Computed values

Formula	Symmetry	System	Theory	E_surf with the bulk solid and H2 molecules as reference states [J m⁻²]
diamond cubic Si	Fd-3m, No. 227	(311) face, 6.6 Å film, hydrogen-capped	N12	0.489
SnGe2	I41/amd, No. 141	(001) face, 13.5 Å film, hydrogen-capped	PET-MAD-S 1.6 (machine-learned potential)	0.601
SnGe3	Pmm2	(110) surface, 7.1 Å film, hydrogen-capped	DFT (r2SCAN)	0.449